Calculated properties

Formula & Space group & System & Functional & Remark & Result \\
\hline
cubic elemental iron (Fe) & Fm-3m, cubic & (111)-oriented surface, slab thickness = 5.9 Å & DFT-PBEsol & - & average DOS within approximately ±0.2 eV of the Fermi level 1.794 states/eV per atom; near-E$_F$ spin polarization 35.33 % \\
orthorhombic Ti$_2$HfSb & Cmcm, orthorhombic & (110)-oriented surface, slab thickness = 7.6 Å & r2SCAN+D3(BJ)-ATM & - & average DOS within approximately ±0.2 eV of the Fermi level 1.216 states/eV per atom \\
tetragonal Al$_4$Co$_5$Cr & P4/mmm, tetragonal & (110)-oriented surface, slab thickness = 6.0 Å & DFT-PBEsol & - & average DOS within approximately ±0.2 eV of the Fermi level 0.867 states/eV per atom; near-E$_F$ spin polarization 18.56 %; largest local spin magnetic moment μ$_{spin}$ 1.821 μ_B \\
orthorhombic PtPu$_2$ & Pnma, orthorhombic & - & DFT-r2SCAN & - & average DOS within approximately ±0.4 eV of the Fermi level 2.061 states/eV per atom; near-E$_F$ spin polarization 70.92 %; largest local spin magnetic moment μ$_{spin}$ 5.515 μ_B \\
tetragonal Pt$_2$HfSi$_2$ & I4/mmm, tetragonal & neutral Si vacancy (VSi), 25-site supercell & DFT-r2SCAN & - & avg. 1NN radial relaxation around the defect (+ outward, − inward) -0.221 Å; displacement d$_{max}$ of the most displaced host atom 0.394 Å \\
monoclinic Al$_8$WHf$_3$ & Cm, monoclinic & - & DFT-HSE06 & - & average DOS within approximately ±0.4 eV of the Fermi level 0.386 states/eV per atom \\
orthorhombic Bi$_3$Sr$_2$ & Pnna, orthorhombic & (001)-oriented surface, slab thickness = 9.9 Å & HSEsol & doubtful: it includes the strain energy of another functional's geometry & surface formation energy 0.68 J m⁻² \\
orthorhombic Ir$_2$Mo & Pnma, orthorhombic & - & HSEsol & - & average DOS within approximately ±0.4 eV of the Fermi level 0.365 states/eV per atom \\